Calculated properties

We ran r²SCAN+rVV10 on a surface Si atom (bonded to O and 2 C, and to F of the adsorbate; 1.4 Å below the adsorbate-free surface's top heavy atom; one of 2 alike) beside reacted ClF3 (split into CH3Cl (with CH3 from the slab, with no bond to the surface), CH3F (with CH3 from the slab, with no bond to the surface) and 2 × F (on Si)) on (101) surface of α-cristobalite SiO$_{2}$ bearing 2.4 trimethylsiloxy and 2.4 OH groups per square nanometer (coverage 0.61 × 10¹⁴ cm⁻²) (remark: one of several forms of this termination; other products may be lower) and found that its bond length Si-O is 1.65 Å, its shortest bond length Si-C is 1.84 Å, its longest bond length Si-C is 1.85 Å and its bond length Si-F (to the adsorbate) is 1.61 Å.